r2SCAN+U predicts that double perovskite Ca2CoWO6 has a mean on site force constant (Ca) of 123 N/m, a mean on site force constant (Co) of 166 N/m, a mean on site force constant (W) of 625 N/m and a mean on site force constant (O) of 208 N/m.